- TaO2(100) deposited on CaTiO3(001): r2SCAN+rVV10 shortest nearest-neighbour distance across the interface 1.82 Å, interface dipole potential 1.47 eV
- Mo(110) deposited on CoAl(110), coincidence cell 2: r2SCAN+rVV10 ideal work of separation 4.90 J m-2, shortest nearest-neighbour distance across the interface 2.52 Å, ΔΦ (film relative to the substrate) -0.485 eV
- I4/mmm In(101) on Pm-3m TiTc(111): r2SCAN+rVV10 ideal work of separation 3.21 J m-2, shortest nearest-neighbour distance across the interface 2.79 Å, ΔΦ (film relative to the substrate) -0.276 eV
- tetragonal ZrO2(001)/ferroelectric orthorhombic HfO2(100) interface: r2SCAN+rVV10 with HSE06 band edges valence band lineup (film measured from the substrate) -0.219 eV, conduction band lineup (film measured from the substrate) -0.567 eV